We ran r²SCAN on Mo_Nb (site 1 of 2) in Nb₃S₄ in P3̄m1 (1-in-12 replacement) (remark: doubtful: it includes the strain energy of another functional's geometry) and found that its energy of substitution is 1.40 eV.
When Zn_Ga in a sheet of ordered In₀.₇₅Ga₀.₂₅Se₀.₇₅S₀.₂₅ (1-in-4 replacement) is calculated with PBEsol (remark: doubtful), the CBM depth below vacuum is 5.56 eV.
We ran r2SCAN+D3(BJ)-ATM on a two-dimensional crystal of CuC₄N₂H₄Cl₂ in C2/m (3 ML) and found that its net magnetic moment μ is 0.08 μB/atom.
We ran r²SCAN on a (101̄0) slab of PtSiZr in P6₃mc (slab thickness = 7.3 Å) and found that its theoretical E_gap is 0.00 eV.
We ran r2SCAN+D3(BJ) on a neutral Te vacancy in Li3HTeO4 in P21/m (36-atom cell) and found that its average outward movement of the atoms coordinating the defect site is 0.271 Å and its maximum host-atom displacement is 1.543 Å.
When Hᵢ× in CoPd₆Zn in P4/mmm (vs. pure elements, 32 atoms/cell) is calculated with PBEsol, the formation energy is -0.22 eV.
We ran r²SCAN on NiAl2B2 in P4/mbm and found that its formation energy per atom is -0.19 eV/atom.
We ran PBEsol on a (0 1 0) slab of Pb₃Se₂SnTe₂ in Cm (slab thickness = 8.8 Å) and found that its CBM depth below vacuum is 3.89 eV.
We ran HSE06 on V_O× (3-fold site) in In₆O₁₂Re in R3̄ (38 atoms per supercell) and found that its theoretical largest energy gap near the Fermi level is 1.375 eV, its theoretical HOMO-LUMO gap is 0.989 eV, its total magnetic moment per cell is 4 Bohr magnetons and its maximum local spin moment is 2.609 Bohr magnetons.
When Ag₃Co₅ in Imm2 is calculated with EAM (force field), the bulk modulus K is 155 GPa.
We ran PBEsol on a (1 0 0) slab of matlockite-type BaFI in P4/nmm (slab thickness = 9.2 Å) and found that its nearest-neighbor distance averaged over all atoms is 2.875 Å, its slab thickness d between the centres of the outermost atoms is 7.295 Å and its smallest interatomic separation is 2.544 Å.
We ran r²SCAN on Mn_Cu in 3R-CuO₂Y (1-in-7 replacement) and found that its energy of substitution is -0.44 eV.
When Bi₆S₄Se₂Te₃ in Cm is calculated with rev-vdW-DF2, the mean atomic volume is 29.6 Å³ per atom.
When V_Hf× in Al₄HfNi₂Zn in I4/mmm (vs. pure elements, 32 atoms/cell) is calculated with r2SCAN+rVV10, the formation energy is 2.83 eV.
When HfTi3Ni3Si5 in Pm is calculated with PBEsol, the density of states within about 0.4 eV of the Fermi energy is 0.671 states/eV per atom.
We ran PBEsol on a (101̄0)-oriented film of Co₃Nb₂Sn (slab thickness of about 9 Å, surface indexed in the ordered cell) and found that its density of states within about 0.2 eV of the Fermi energy is 1.302 states/eV per atom.